{"formula": "CrInBa2O5", "sg": "No. 46", "xc": "r²SCAN", "maximum local spin moment [Bohr magnetons]": 2.660}
{"formula": "holmium mononitride", "sg": "No. 225", "xc": "r2SCAN+rVV10", "maximum local spin moment [Bohr magnetons]": 3.904, "experiment": "ordered moment = 8.9 μB (rock salt, for Ho)"}
{"formula": "Na2CoGeO4", "sg": "Pmn21", "case": "spins ferromagnetic", "xc": "WC", "maximum local spin moment [Bohr magnetons]": 2.319, "experiment": "Na2CoGeO4 (phase not stated): ordered moment = 3 μB (for Co, 1.2 K)"}
{"formula": "Sn12CoEu4", "sg": "No. 229", "xc": "PBE+U", "maximum local spin moment [Bohr magnetons]": 6.730}
{"formula": "Mn2Zr3Si3", "sg": "No. 38", "xc": "GGA-PBE", "maximum local spin moment [Bohr magnetons]": 3.110}
{"formula": "chromium(III) oxide chloride", "case": "sheet, in-plane εxx = εyy = +2.4%", "xc": "LDA (VWN)", "maximum local spin moment [Bohr magnetons]": 2.613}
{"formula": "Fe2CaSi4O12", "sg": "No. 5", "xc": "LDA", "remark": "not the ground state", "maximum local spin moment [Bohr magnetons]": 4.007}
{"formula": "NbTiVO6", "sg": "No. 8", "case": "(001) in-plane biaxial strain of +1.5%", "xc": "GGA-PBE", "maximum local spin moment [Bohr magnetons]": 1.654, "strain energy [meV per atom]": 4.440, "average in-plane stress (σxx + σyy)/2 (tensile > 0) [GPa]": 4.260}
{"formula": "Mn4Fe3PtO12", "sg": "No. 2", "xc": "r²SCAN", "maximum local spin moment [Bohr magnetons]": 4.590}
{"formula": "CuH4CoO4", "sg": "P-1", "case": "+1.6% uniaxial strain along [100]", "xc": "LDA", "maximum local spin moment [Bohr magnetons]": 2.599}
{"formula": "Ru2SnPb3O9", "sg": "No. 123", "xc": "HSE", "maximum local spin moment [Bohr magnetons]": 1.084}
{"formula": "AlCuSb4O12", "sg": "No. 10", "xc": "HSE", "maximum local spin moment [Bohr magnetons]": 0.095}
{"formula": "LaSc2RuO6", "sg": "R3", "case": "+6.75% shear strain between [0001] and [1-100]", "xc": "HSE06+D3(BJ)-ATM", "maximum local spin moment [Bohr magnetons]": 0.637}
{"formula": "mikasaite (Fe2S3O12)", "case": "(0001) in-plane biaxial strain of +1%", "xc": "GGA-PBEsol", "maximum local spin moment [Bohr magnetons]": 4.048, "strain energy [meV per atom]": 0.273, "average in-plane stress (σxx + σyy)/2 (tensile > 0) [GPa]": 0.613, "experiment": "Fe2S3O12 (monoclinic, P21/c): ordered moment = 4.52 μB (for Fe, 4.2 K, both Fe sites constrained equal, powder neutron diffraction)"}
{"formula": "TiVO4", "sg": "I-4m2", "case": "-3.6% uniaxial strain along [001]", "xc": "GGA-PBE", "maximum local spin moment [Bohr magnetons]": 0.948, "strain energy [meV per atom]": 4.647, "uniaxial stress σ (positive in tension) [GPa]": -3.660}
{"formula": "TiCrAgS4", "sg": "No. 10", "case": "at the lattice parameters of AgCrHfS4", "xc": "GGA-PBE", "maximum local spin moment [Bohr magnetons]": 3.116}